DFT results

formula  case  theory  remark  transition level above valence band of amorphous La2O3 (-1/-2) [eV]
defect complex V_O + 2 F near the heterointerface of an amorphous La2O3 film on amorphous SiO2  0.5 Å into the amorphous La2O3 from interface 1  HSE06  one site in one model; a metastable level; this method missed its lab check  2.49